Calculated properties

[PBEsol] orthorhombic Mg₅PrY₂ (Fmmm): density of states within about 0.4 eV of the Fermi energy = 1.439 states/eV per atom, spin polarisation near the Fermi level = 41.57 %, largest on-site spin moment = 2.108 Bohr magnetons
[MS-PBEl] tetragonal Ti₄Mo₃Al₉ (P4/mmm): density of states within about 0.4 eV of the Fermi energy = 0.615 states/eV per atom
[HSE06] LuPtAl (Pnma), Zr substituting for Lu, 1 in 8: density of states within about 0.4 eV of the Fermi energy = 0.378 states/eV per atom
[PBEsol] Ba2F5 (Ibam), S substituting for F (site 2 of 3), 1 in 20 (remark: doubtful: the average over energy may be far from the value at the Fermi level itself, and can even change the other way): density of states within about 0.4 eV of the Fermi energy = 0.117 states/eV per atom
[HSE06] rhombohedral Sc₃Cu₇Zn₂ (R3̄m), Cu-site Ag (7-fold site), 14.3% Ag substitution: density of states within about 0.4 eV of the Fermi energy = 0.524 states/eV per atom
[PBEsol] C15 YbFe₂ (remark: doubtful): density of states within about 0.4 eV of the Fermi energy = 1.071 states/eV per atom
[r2SCAN] Fe11Si5 (Pm-3m), Os substituting for Fe (next to 3 Fe and 5 Si), 1 in 22 (remark: doubtful): density of states within about 0.4 eV of the Fermi energy = 0.653 states/eV per atom, spin polarisation near the Fermi level = -34.66 %, cell spin magnetic moment = 38.84 Bohr magnetons, largest on-site spin moment = 2.784 Bohr magnetons
[PBEsol] tetragonal Y₄SiSe₃ (I4/mmm), neutral Si-on-Se antisite defect (site 2 of 2), 32-atom supercell: density of states within about 0.4 eV of the Fermi energy = 0.292 states/eV per atom
[r2SCAN+SOC] monoclinic Ca₄LaY₃Te₇S (Cm), large pair separation: density of states within about 0.4 eV of the Fermi energy = 0.429 states/eV per atom
[PBEsol] tetragonal BaRuRhP₂ (I4̄m2): density of states within about 0.4 eV of the Fermi energy = 0.401 states/eV per atom
[mBEEF] orthorhombic Mg₂Rh₅B₄ (Fmmm), B-site N, 25% N substitution: density of states within about 0.4 eV of the Fermi energy = 0.321 states/eV per atom
[r2SCAN] trigonal Sc₃Ir₂Ga₃ (P31m), neutral Ir-on-Ga antisite defect, 24-atom supercell: density of states within about 0.4 eV of the Fermi energy = 0.577 states/eV per atom
[WC] hexagonal ZrPtSi (P6₃mc), Pt-site Cu, sublattice concentration 1/12: density of states within about 0.4 eV of the Fermi energy = 0.306 states/eV per atom
[mBEEF] tetragonal ZrNbV₂Ge₂ (P4mm): density of states within about 0.4 eV of the Fermi energy = 0.473 states/eV per atom
[r2SCAN] tetragonal YRu₄Sn₆ (I4̄2m), Sn-site In (site 1 of 2), sublattice concentration 1/18: density of states within about 0.4 eV of the Fermi energy = 0.632 states/eV per atom
[r2SCAN] cubic CrIrGa₂ (Fm3̄m), Ir-site Co, sublattice concentration 1/8: density of states within about 0.4 eV of the Fermi energy = 0.349 states/eV per atom, spin polarisation near the Fermi level = 45.89 %, cell spin magnetic moment = 26.88 Bohr magnetons, largest on-site spin moment = 3.334 Bohr magnetons